DFT results

We ran r2SCAN+rVV10 on TaB2(0001) grown on Yb(100) and found that its work of separation is 3.43 J/m² and its shortest distance across is 2.54 Å. We ran r2SCAN+rVV10 on Au(111) on Sr-ended SrHfO3(010) (orthorhombic perovskite structure) (remark: this method failed a lab check: a work of adhesion's change between two substrates) and found that its work of separation is 0.790 J/m², its work of adhesion (at most twice the metal's surface energy) is 0.795 J/m² and its contact angle is 111 degrees. We ran r2SCAN+rVV10 on SrGeO3(10-1) grown on CaBr2(100) and found that its work of separation is 0.773 J/m², its shortest distance across is 2.25 Å and its interface dipole is -1.72 eV. We ran r2SCAN+rVV10 on TiGa3(101) grown on ScPt(110) and found that its work of separation is 2.71 J/m², its shortest distance across is 2.45 Å and its contact potential is 0.830 eV. When MgV2O6(001) grown on CuInSe2(110) is calculated with r2SCAN+rVV10, the work of separation is 0.545 J/m², the shortest distance across is 2.10 Å and the interface dipole is -0.147 eV. When TiSe(10-10) grown on TbMg(100) is calculated with r2SCAN+rVV10, the work of separation is 1.86 J/m², the shortest distance across is 2.70 Å and the contact potential is 1.04 eV. We ran r2SCAN+rVV10 on Fm-3m Cs2TeBr6(111) on R-3 MgPSe3(0001) and found that its work of separation is 0.247 J/m², its shortest distance across is 3.85 Å and its interface dipole is -0.0962 eV. When Al(100) grown on InPS4(100) is calculated with r2SCAN+rVV10 (remark: this method failed a lab check: work of separation), the work of separation is 0.778 J/m². We ran r2SCAN+rVV10 on DyH2(111) grown on cubic ZrO2(111) (remark: this method failed a lab check: work of separation) and found that its work of separation is 2.06 J/m². We ran r2SCAN+rVV10 on AgCuS(001) grown on GaAs(111)B, fit 3 and found that its work of separation is 1.82 J/m², its shortest distance across is 2.45 Å and its interface dipole is -0.249 eV. When Pnma Pd3B(010) on I-42d AgAlS2(103) is calculated with r2SCAN+rVV10 (remark: this method failed a lab check: work of separation), the work of separation is 1.70 J/m². When ZnSe(110) grown on CaZrO3(010), fit 4 is calculated with r2SCAN+rVV10, the work of separation is 0.903 J/m², the shortest distance across is 2.02 Å and the interface dipole is 1.63 eV.